First-principles data

Formula & Symmetry & Theory & Theoretical smallest direct band-gap energy Eg,dir [eV] & observed \\
\hline
rhombohedral Tl3AsSe3 & R3m, #160 & r2SCAN+rVV10 & 0.74 & band gap 1.3 eV \\